Computed values

We ran r2SCAN meta-GGA on CaLuPd₆Ge (space group R3m, no. 160) and found that its magnetization M is 0.00 μB/atom. We ran r²SCAN+rVV10 on Cu2TiI2Cl3 (space group Cmcm) and found that its calculated density is 4.36 g/cm3, its decomposition energy (negative if stable) is 24 meV/atom and its cohesive energy of the solid is 3.57 eV atom⁻¹.